| crystal | space group | case | theory | ionization potential (IP) [eV] |
|---|---|---|---|---|
| zinc tin nitride (11-20) | No. 160 | thickness t = 5.1 Å | PBEsol | 5.1 |